Simulation summary

HSE06 hybrid DFT run on Ni2Zr3Sc2 (001) in C2/m, monoclinic, slab thickness = 15.0 Å finished: calculated band gap Eg = 0.00 eV
WC run on Mo3B2 in P4/mbm, tetragonal finished: D(E) averaged from about 0.4 eV below to about 0.4 eV above EF = 0.516 states/eV per atom